Within DFT-HSE06, Ga on Ti's site in Pb2ZrTiO6 [R3m] (remark: a lower state may be missing; a further charge may be stable; not checked against measurements) is found to have a max. stable charge state q of 3 e.

An Ag interstitial (Ag$_{i}$) in ordered AlSb$_{0.125}$As$_{0.875}$ [F-43m] (ordered alloy) was studied in DD-RSH-CAM (remark: a lower state may be missing; this method missed its lab check), where its max. stable charge state q equals 1 e and its minimum stable charge state equals 0.00 e.

Within DFT-HSE06, S on P's site in InAlP2 [P-4m2] (remark: a charge may not be stable; a further charge may be stable; this method missed its lab check) is found to have a max. stable charge state q of 1 e and a minimum stable charge state of -1 e.

Interstitial Na in luzonite Ga3AlAs4 [P-43m] (an ordered alloy) was studied in DD-RSH-CAM (remark: a lower state may be missing; this method missed its lab check), where its max. stable charge state q equals 1 e and its minimum stable charge state equals 0.00 e.

Within DFT-HSE06, a N interstitial (N$_{i}$) in ordered Ga$_{0.75}$Al$_{0.25}$P [P-43m] (ordered alloy) (remark: a lower state may be missing; a charge may not be stable; this method missed its lab check) is found to have a max. stable charge state q of 2 e.

Within DFT-HSE06, In-site Cd (CdIn) in ordered In$_{0.75}$Al$_{0.25}$As [P-43m] (ordered alloy) (remark: not checked against measurements) is found to have a max. stable charge state q of 0.00 e and a minimum stable charge state of -1 e.

Sb-site Sc (ScSb) in orthorhombic Sb$_2$Se$_3$ (4c Wyckoff site, 5 Se neighbors, mean distance 2.84 Å) was studied in DFT-HSE06 (remark: a charge may not be stable; a further charge may be stable), where its max. stable charge state q equals 2 e and its minimum stable charge state equals 0.00 e.

Within r2SCAN with HSE06 band edges, Li on In's site in InAl3As4 [P-43m] (an ordered alloy) (remark: a further charge may be stable) is found to have a max. stable charge state q of 0.00 e and a minimum stable charge state of -2 e.

Ti-site Mo (MoTi) in rhombohedral BaTiO$_3$ was studied in DFT-HSE06 (remark: a further charge may be stable), where its max. stable charge state q equals 2 e.

Mg-site Zr (ZrMg) in normal spinel MgAl$_2$O$_4$ was studied in DFT-HSE06 (remark: a further charge may be stable), where its max. stable charge state q equals 2 e and its minimum stable charge state equals 0.00 e.

Within DFT-HSE06, Zn-site Pd (PdZn) in ordered Mg$_{0.5}$Zn$_{0.5}$Se [P-4m2] (ordered alloy) is found to have a max. stable charge state q of 1 e.

Within r2SCAN+rVV10 with HSE06 band edges, Sb-site Mo (MoSb) in stibnite Sb$_2$S$_3$ [Pnma] (4c Wyckoff site, 5 S neighbors, mean distance 2.70 Å) (remark: a further charge may be stable) is found to have a max. stable charge state q of 3 e.

Interstitial Mg in zinc-blende ZnS [F-43m] was studied in r2SCAN with HSE06 band edges (remark: a lower state may be missing; a further charge may be stable), where its max. stable charge state q equals 2 e and its minimum stable charge state equals 1 e.

Within DFT-HSE06, Ag on As's site in monoclinic As2Se3 [P21/c] (on the 4e site with 3 Se neighbours at a mean 2.42 Å) (remark: a further charge may be stable) is found to have a max. stable charge state q of 2 e and a minimum stable charge state of -2 e.

Within DFT-HSE06, Sb-site Co (CoSb) in rhombohedral Sb$_2$Te$_3$ [R-3m] (remark: a further charge may be stable; this method missed its lab check) is found to have a max. stable charge state q of 0.00 e.

Within DFT-HSE06, Si atom adsorbed on the surface of a freestanding 1T-SnS$_2$ monolayer (remark: a further charge may be stable) is found to have an upper limit of the stable charge-state range of 2 e and a lowest stable charge state of 0.00 e.

Zr on Pb's site in galena (PbS) [Fm-3m] was studied in r2SCAN+rVV10 with HSE06 band edges (remark: a further charge may be stable; this method missed its lab check), where its max. stable charge state q equals 2 e and its minimum stable charge state equals 0.00 e.

Al-site Ir (IrAl) in ordered AlSb$_{0.75}$As$_{0.25}$ [P-43m] (ordered alloy) was studied in r2SCAN+rVV10 with HSE06 band edges (remark: a charge may not be stable), where its max. stable charge state q equals 2 e.

Within DFT-HSE06, B-site Pb (PbB) in Al$_7$BN$_8$ [Cm] (ordered alloy) (remark: this method missed its lab check) is found to have a max. stable charge state q of 1 e and a minimum stable charge state of -1 e.

Within DFT-HSE06, interstitial W in Mg3CdTe4 [P-43m] (an ordered alloy) (remark: a lower state may be missing; a further charge may be stable; this method missed its lab check) is found to have a max. stable charge state q of 3 e and a minimum stable charge state of 0.00 e.